crystal & symmetry & theory & remark & net spin moment [μB/atom] \\
\hline
lanthanum vanadium trioxide & Pm-3m & HSEsol & not the ground state; doubtful & 0.40 \\